DFT results

alpha-aluminum oxide, pair made of a substitutional Cl impurity at the O site and a substitutional Si impurity at the Al site, charge +1, spin 1/2, about C1 symmetry, nucleus: Al with 5 O at 1.78 to 2.01 Å and 1 Cl at 2.12 Å, 4.1 Å from the atom with the most spin / DD-PBE0 on HSE06 geometries (remark: this charge is never the stable one) / quadrupole coupling eQVzz/h of ²⁷Al: -5.54 MHz / net spin on the atom (in its Voronoi cell): 0.010 electrons
wurtzite aluminum nitride (space group P6$_{3}$mc), pair made of a substitutional Y impurity at the Al site and a vacancy on the Al sublattice, charge -2, spin 1/2, about Cs symmetry, nucleus: Al with 5 N at 1.86 to 2.23 Å, 1.86 Å from the atom with the most spin / r2SCAN on HSE06 geometries / quadrupole coupling eQVzz/h of ²⁷Al: 8.77 MHz / net spin on the atom (in its Voronoi cell): -0.011 electrons